Simulation summary

Within DFT-PBEsol, In3GaP3As (space group Pm) (remark: doubtful: the gap is so narrow that the bands may be inverted) is found to have a hole effective mass m_h* harmonically averaged over directions of 0.069 m0.

wurtz-stannite CdAg2SiS4 was studied in DFT (LDA), where its hole effective mass m_h* harmonically averaged over directions equals 0.815 m0.

A free-standing 2D crystal of SnO2 (space group P-3m1) (1L nanosheet) was studied in DFT-r2SCAN (remark: doubtful), where its hole effective mass m_h* harmonically averaged over directions equals 3.420 m0.

Within vdW-DF-cx, MgZrIrAl (space group F-43m) is found to have a hole effective mass m_h* harmonically averaged over directions of 0.613 m0.

Within r2SCAN+rVV10, MnPbAgLiCl6 (space group R3) is found to have a hole effective mass m_h* harmonically averaged over directions of 1.036 m0, a largest atomic spin magnetic moment of 4.552 Bohr magnetons and a mixing energy relative to Ag2PbMnCl6 and Li2PbMnCl6 in the R-3 structure of 2.688 meV per atom.

Rb2CsI3Br6 (space group C2/m) was studied in DFT-HSE06 (remark: doubtful), where its hole effective mass m_h* harmonically averaged over directions equals 1.507 m0.

Within DFT-PBEsol, Al3In2P4Sb (space group Cm) (remark: doubtful) is found to have a hole effective mass m_h* harmonically averaged over directions of 0.241 m0.

Within rVV10, a free-standing 2D crystal of SnCu2Cl6 (space group R-3) (1L nanosheet) is found to have a hole effective mass m_h* harmonically averaged over directions of 2.009 m0.

Within r2SCAN+D3(BJ), a sheet of Na2ZrCl6 (space group R-3) (2 layers) is found to have a hole effective mass m_h* harmonically averaged over directions of 4.968 m0.

SrTeF6 (space group C2/m) was studied in TASK (remark: doubtful), where its hole effective mass m_h* harmonically averaged over directions equals 1.373 m0.

IrAsTe (space group Pmn21) was studied in DFT-r2SCAN (remark: doubtful: the gap is so narrow that the bands may be inverted), where its hole effective mass m_h* harmonically averaged over directions equals 0.268 m0.

Ir4BiSb3Se4 (space group R3) was studied in BLYP, where its hole effective mass m_h* harmonically averaged over directions equals 0.408 m0.

Within HISS, ZnPS3 (space group P-1) (remark: doubtful) is found to have a hole effective mass m_h* harmonically averaged over directions of 1.022 m0.

Within GAM, TaAgSrS4 (space group P2_1/m) is found to have a hole effective mass m_h* harmonically averaged over directions of 2.721 m0.

Ru2OsP12 (space group P1) was studied in DFT-PBEsol (remark: doubtful), where its hole effective mass m_h* harmonically averaged over directions equals 0.545 m0.

Within DFT-PBEsol, Sn2NiRuTa2 (space group I-42d) is found to have a hole effective mass m_h* harmonically averaged over directions of 0.547 m0.

A free-standing 2D crystal of SnZrSe4 (space group P2_1/m) (1L nanosheet) was studied in DFT (LDA), where its hole effective mass m_h* harmonically averaged over directions equals 0.261 m0.

AlGa2In2As5 (space group I-4m2) was studied in DFT-r2SCAN, where its hole effective mass m_h* harmonically averaged over directions equals 0.119 m0.

InSbS3 (space group C2/m) was studied in r2SCAN+D3(BJ), where its hole effective mass m_h* harmonically averaged over directions equals 0.788 m0.

Pb4GeSe5 (space group I4) was studied in SOGGA, where its hole effective mass m_h* harmonically averaged over directions equals 0.412 m0.

Ra3BaTe4 (space group Pm-3m) was studied in r2SCAN+rVV10, where its hole effective mass m_h* harmonically averaged over directions equals 0.422 m0 and its mixing energy relative to RaTe and BaTe in the Fm-3m structure equals 5.268 meV per atom.

MnMg4STe4 (space group I-4) was studied in DFT-PBEsol (remark: doubtful), where its hole effective mass m_h* harmonically averaged over directions equals 0.511 m0.

Cd3MgTe4 (space group P-43m) was studied in DFT (LDA), where its hole effective mass m_h* harmonically averaged over directions equals 0.204 m0.

InTlF3 (space group C2/m) was studied in DFT-PBEsol, where its hole effective mass m_h* harmonically averaged over directions equals 1.663 m0, its isotropic shear modulus μ (Hill approximation) equals 8.90 GPa, its E_Hill equals 24.10 GPa, its polycrystalline Poisson's ratio ν (Hill average) equals 0.354 and its speed of sound (longitudinal, polycrystalline) equals 2.418 km s⁻¹.